Simulation summary

* CaNi4Au8 [C2/m], Cu substituting for Au (14-fold site), 1 in 16: PET-OMAD-S (machine-learned potential) substitution energy E_sub 0.2 eV
* orthorhombic VOBr2 (vanadium oxydibromide) [Immm, No. 71], two-dimensional crystal, number of layers: 2: r²SCAN+rVV10 net magnetization 0.2 Bohr magnetons per atom
* monoclinic Hf3Pd2Al7 [C2/m, No. 12], neutral Hf vacancy (16-fold site), 36-atom host supercell, chemical potentials taken from the elemental phases: OFR2 (remark: doubtful: it includes the strain energy of another functional's geometry) ΔEf 3.4 eV
* Sr2Au4CuSi3 [P-4m2], neutral Au vacancy (site 2 of 3), 30-atom cell, from the pure elements: PET-OMat-S (machine-learned potential) ΔEf 1.2 eV
* monoclinic In2MnTi2S6 [C2/m, No. 12]: SevenNet-l3i5 (machine-learned potential) cell volume per atom 22 Å³ per atom
* MgScCu2 [P63/mmc], (10-10) surface, 3.8 Å film: PBEsol density of states N(E) averaged over approximately EF ± 0.2 eV 0.740 states/eV per atom
* monoclinic V6Ga2CN [C2/m, No. 12]: LDA density of states N(E) averaged over approximately EF ± 0.4 eV 0.744 states/eV per atom
* hexagonal perovskite barium nickelate, Cu atom occupying a Ni lattice site, 1 out of 6: HSE06 (remark: doubtful: it includes the strain energy of another functional's geometry) substitution energy E_sub 3.1 eV
* tetragonal Rh3CoNi12 [P4/mmm, No. 123]: PBEsol bulk modulus 234 GPa
* NiAs-type palladium monotelluride, Na atom occupying a Pd lattice site, 1 out of 16: PBEsol substitution energy E_sub 0.1 eV
* tetragonal YbAu2Si2 [I4/mmm, No. 139]: r2SCAN cell volume per atom 18 Å³ per atom
* tetragonal LaRhPdIn2 [P4/nmm, No. 129], (100) surface plane, d_slab = 6.8 Å: HSE06 electron work function 3.7 eV
* monoclinic Ga2Al5N7 [C2/m, No. 12], (100) surface plane, d_slab = 9.1 Å: PBEsol (remark: doubtful: the cells may differ in a second way, such as a distortion that only some of them made, so their differences needn't come from the stated change) γ_surf 1.7 J/m2
* rhombohedral YZrN2 [R-3m, No. 166], Nb atom occupying a Zr lattice site, 1 out of 7: r2SCAN a-axis lattice constant 3.315 angstrom, c-axis length 16.43 angstrom, doped-site bond distance d_avg, averaged over the 6 nearest neighbours 2.309 angstrom, change in cell volume per atom -0.898 %
* tetragonal Sc3Rh2Al [P4/mmm, No. 123], (110) surface plane, d_slab = 6.8 Å: r2SCAN electron work function 4.0 eV
* Sc4SbS2 [Cmcm]: r2SCAN a-axis lattice constant 3.811 angstrom, b-axis length 12.13 angstrom, c-axis length 12.36 angstrom, crystallographic density Dx 4.249 g/cm3, ⟨dNN⟩ 2.564 angstrom, mean Sb–neighbor distance (6 nearest neighbors) 2.940 angstrom
* orthorhombic Mg6Sn5Bi [Immm, No. 71], (001) surface plane, d_slab = 7.2 Å: HSE06 (remark: doubtful) density of states N(E) averaged over approximately EF ± 0.2 eV 0.366 states/eV per atom
* monoclinic Sc2Mo2C3 [C2/m, No. 12], (001) surface plane, d_slab = 15.5 Å: PBEsol γ_surf 2.2 J/m2
* orthorhombic InAl3P3As [Pmm2, No. 25]: PBEsol theoretical max. energy gap near EF 1.276 eV, theoretical gap between the highest occupied and lowest unoccupied levels 1.276 eV
* orthorhombic CdZn4Se4Te [Imm2, No. 44], (010) surface plane, d_slab = 6.2 Å: LDA (remark: doubtful: it includes the strain energy of another functional's geometry) γ_surf 0.5 J/m2
* Ti3MoRu2 [P4/mmm]: BLYP theoretical band gap Eg 0.0 eV
* orthorhombic AgCu3 [Imma, No. 74], (001) surface plane, d_slab = 14.8 Å: HSE06 (remark: doubtful) density of states N(E) averaged over approximately EF ± 0.2 eV 0.222 states/eV per atom
* tetragonal K2AuBr5 [I4mm, No. 107]: PBEsol (remark: doubtful) conduction-band effective mass 0.42 m₀
* RuSnSe, (010)-oriented film, approximately 9 Å thick, indexed in the unit cell of the ordered structure: LDA density of states N(E) averaged over approximately EF ± 0.2 eV 0.649 states/eV per atom
* monoclinic MnAuO3 [P21/m, No. 11]: HISS (remark: not the ground state) net magnetization 0.8 Bohr magnetons per atom
* rhombohedral Hf3Zr4TaN8 [R-3m, No. 166], Ti atom occupying a Zr lattice site (site 1 of 2), 1 out of 8: PET-OMAD-S (machine-learned potential) substitution energy E_sub 0.4 eV
* monoclinic TaPt2SSe5 [Cm, No. 8], two-dimensional crystal, layer number N = 1: HSE06+D3(BJ) (remark: doubtful) electron work function 4.4 eV
* trigonal Hf2NbSe2Te4 [P3m1, No. 156], neutral Se vacancy (site 1 of 2), 36-atom host supercell, chemical potentials taken from the elemental phases: HSE06+D3(BJ) (remark: doubtful: it includes the strain energy of another functional's geometry) ΔEf 4.7 eV
* tetragonal Fe3Co2 [P4/mmm, No. 123]: r2SCAN net magnetization 2.4 Bohr magnetons per atom
* rhombohedral Ga4N3P [R3m, No. 160]: r2SCAN density of states N(E) averaged over approximately EF ± 0.4 eV 0.048 states/eV per atom
* NbCrN [P4/nmm], Sb substituting for Nb, 1 in 8: PET-OMat-S (machine-learned potential) substitution energy E_sub 5.0 eV
* La4SbAs2Te [P2/m]: r2SCAN a-axis lattice constant 7.756 angstrom, b-axis length 4.479 angstrom, c-axis length 7.837 angstrom